Computed values

At the N12 level, Be2Hg2Se3Te [R3m] shows an elastic stiffness constant C44 of 14.26 GPa, a VRH Poisson's ratio of 0.348, a longitudinal sound speed in the polycrystalline material of 3.299 km/s, an isotropic aggregate VS of 1.593 km/s and a θD from the mean sound velocity of 184.4 K.
According to PET-OMat-S (machine-learned potential), C1 In1 Ta1 Ti1 [No. 186] has an elastic stiffness constant C44 of 96.89 GPa, a VRH Poisson's ratio of 0.227, a longitudinal sound speed in the polycrystalline material of 5.282 km/s, an isotropic aggregate VS of 3.138 km/s and a θD from the mean sound velocity of 415.1 K.